DFT results

## Ca5Sb3Br in #193
r2SCAN+rVV10 results
quadrupole coupling size (Br): 11.3 MHz
highest NQR line (Br): 5.66 MHz

## defect stannite zinc thiogallate
r2SCAN results
bulk modulus: 53 GPa